Computed values

| formula | symmetry | system | theory | remark | surface energy per unit area [J m⁻²] |
|---|---|---|---|---|---|
| double perovskite strontium gadolinium tantalate(010) surface | - | - | r2SCAN | - | 1.20 |
| Gd3Pt | Pnma | (110) surface | r2SCAN | - | 1.02 |
| Pt₃Fe₂(010) surface | Fdd2 | - | r2SCAN | - | 1.93 |
| CrSr₃N₃(112̄2) surface | P6₃/m | nonmagnetic calculation | r2SCAN | - | 0.87 |
| Bi₂La₂Ca(100) surface | P4/mbm | - | r²SCAN+rVV10 | - | 0.81 |
| copper antimony disulphide (CuSbS₂) | Pnma | (001) surface | r2SCAN | - | 0.18 |
| SnAgY(101̄1) surface | P6̄2m | - | r2SCAN | - | 1.17 |
| Sr2La8Si5CO26 | P1 | (100) surface | r2SCAN | may be polar | 1.70 |
| ditantalum boride (Ta₂B) | I4/m | (112) surface | r2SCAN | - | 3.41 |
| TiZnK₂O₄(100) surface | Pca2₁ | - | r2SCAN | perhaps lowered by a distortion | 0.69 |
| ReTaSi(202̄1) surface | P6̄2m | - | r²SCAN+rVV10 | - | 2.63 |
| δ-SnAu(101̄2) surface | P6₃/mmc | - | r2SCAN | - | 0.66 |